Within DD-PBE0 on HSE06 geometries, the Ga<sub>As</sub>-Si<sub>As</sub> complex in zinc-blende gallium(III) arsenide (charge +1, spin 1, about Cs symmetry, nucleus: As with 4 Ga at 2.42 to 2.47 Å, 4.03 Å from the atom with the most spin, mean of 2 alike) (remark: the ground state is unsure; the isotropic part lacks core polarization) is found to have a Fermi contact hyperfine constant of ⁷⁵As of 6.91 MHz and a b(⁷⁵As) (anisotropic hf term, A∥ = a + 2b) of 10.6 MHz.